Simulation summary

compound, symmetry, system, method, calculated largest eigenvalue gap in the neighborhood of the Fermi level [eV], calculated E_LUMO − E_HOMO [eV], net spin magnetic moment per cell [Bohr magnetons], largest atomic spin magnetic moment [Bohr magnetons]
NaSr₂LaTi₄O₁₂, P4̄2m, "neutral antisite Na on the Ti sublattice, supercell of 40 atoms", HSE06+D3(BJ), 2.665, 0.113, 3, 0.498